crystal	space group	system	method	remark	result
AgSn3	R-3m	-	DFT (PBEsol)	-	elastic constant C44 30.61 GPa
damiaoite (In2Pt)	-	-	LDA+SOC	without LO-TO splitting	top optical phonon 146 cm⁻¹
IrSr2O3	#71	fixed Ba2IrO3 cell	r2SCAN meta-GGA	-	lowest optical phonon at the zone centre (negative if imaginary) 57.88 cm⁻¹
ordered Mg0.5Cd0.5GeAs2	#82	-	r2SCAN meta-GGA	doubtful: it includes the strain energy of another functional's geometry	energy of formation -0.26 eV per atom
ZrTaMo3	Fmm2	-	SCAN+rVV10	-	density of states within about 0.4 eV of the Fermi level 0.785 states/eV per atom
Al2Mg3O6	#160	-	DFT (PBEsol)	-	lowest optical phonon at the zone centre (negative if imaginary) 80.53 cm⁻¹; mean electronic relative permittivity 3.195; mean lattice thermal conductivity at 300 K 11.06 W/(m K); lattice thermal conductivity across the c axis at 300 K 13.15 W/(m K); mean lattice thermal conductivity at 300 K with a single isotope of each element 11.28 W/(m K); long-wavelength refractive index (mean over directions) 1.787
LiY2Si2	#127	fixed Y2IrSi2 cell	HSE06 hybrid DFT	-	computed band gap 0.00 eV
W4SiC3	#42	-	PET-MAD-S 1.6 (machine-learned potential)	-	volume 11.7 Å³ per atom
W2HfN3	#155	-	optB88-vdW	-	density of states within about 0.4 eV of the Fermi level 0.363 states/eV per atom
ordered ZnS0.2Se0.6Te0.2	#44	-	DFT (PBEsol)	-	mean electron mass 0.10 electron masses
ZnAl2SiN4	I-42m	on the lattice of ZnAl2GeN4	DFT (PBEsol)	-	static permittivity 9.7
SnPtScLi	#216	-	PBEsol on HSE06 bands+SOC	-	electron mobility at 300 K (mean over directions) 21.43 cm²/(V s); electron mobility at 300 K (in the strained plane, on average) 21.43 cm²/(V s); electron mobility at 300 K (normal to the strained plane) 21.43 cm²/(V s); hole mobility at 300 K (mean over directions) 164.4 cm²/(V s); hole mobility at 300 K (in the strained plane, on average) 164.4 cm²/(V s); hole mobility at 300 K (normal to the strained plane) 164.4 cm²/(V s)